Calculated properties

r2SCAN+U run on Ni2Co2O5 (space group C2/m) finished: average volume per atom = 10 Å3/atom
r2SCAN+rVV10 run on Hg3CdSe4 (space group I-42m) finished: modulus of elasticity in shear = 13 GPa, tensile modulus = 35 GPa
hybrid DFT (HSE06) run on 1T-Lu2CCl2 (space group P-3m1, No. 164) finished: theoretical energy band gap = 1.6 eV
DFT (PBE) run on NaFeZr2F11 (space group C2/m, No. 12) finished: E_f = -3.3 eV/atom